Calculated properties

We ran DFT-HSE06 on a neutral Ca-on-Al antisite in CaZn2Al2 (space group I4/mmm) (25-atom cell, from the pure elements) (remark: doubtful: it includes the strain energy of another functional's geometry) and found that its defect formation energy is 1.76 eV. We ran r2SCAN+rVV10 on a neutral vacant selenium site (site 2 of 9) in ordered PtSe1.8Te0.2 (space group P1) (30-atom cell, from the pure elements) and found that its defect formation energy is 2.07 eV. We ran DFT-r2SCAN on a neutral Ni vacancy in BaIrNiAs2 (space group I-4m2) (25-atom cell, from the pure elements) and found that its defect formation energy is 0.48 eV. We ran DFT-HSE06 on a neutral vacant boron site in Al3B2As5 (space group I-4m2) (50-atom cell, from the pure elements) (remark: doubtful: it includes the strain energy of another functional's geometry) and found that its defect formation energy is 1.92 eV. We ran DFT-r2SCAN on a neutral vacant carbon site in Ti2NbCN2 (space group I4/mmm) (30-atom cell, from the pure elements) and found that its defect formation energy is 0.69 eV. When neutral titanium on the hafnium site in a sheet of HfTiSnS6 (36-atom cell, from the pure elements) is calculated with DFT-HSE06 (remark: doubtful: it includes the strain energy of another functional's geometry), the defect formation energy is 0.97 eV. We ran DFT-r2SCAN on a neutral vacant silicon site in YbRu2Si2 (space group I4/mmm) (25-atom cell, from the pure elements) (remark: doubtful) and found that its defect formation energy is 4.65 eV. When neutral scandium on the aluminum site in ScZnGaAl (space group Pmmm) (32-atom cell, from the pure elements) is calculated with r2SCAN+SOC (remark: doubtful: it includes the strain energy of another functional's geometry), the defect formation energy is 0.53 eV. We ran r2SCAN+SOC on a neutral vacant hafnium site in HfZrAsP (space group P-6m2) (32-atom cell, from the pure elements) (remark: doubtful: it includes the strain energy of another functional's geometry) and found that its defect formation energy is 3.32 eV. We ran DFT-PBEsol on neutral tungsten on the indium site (13-fold site) in Ti4WIn3 (space group P4/mmm) (32-atom cell, from the pure elements) and found that its defect formation energy is 0.33 eV. We ran r2SCAN+D3(BJ)-ATM on a neutral vacant aluminum site (site 1 of 5) in GaAl5N4P2 (space group P3m1) (36-atom cell, from the pure elements) (remark: doubtful: it includes the strain energy of another functional's geometry) and found that its defect formation energy is 4.78 eV. We ran r2SCAN+rVV10 on neutral manganese on the magnesium site in Li2MgMnF6 (space group R3) (40-atom cell, from the pure elements) and found that its defect formation energy is 2.92 eV.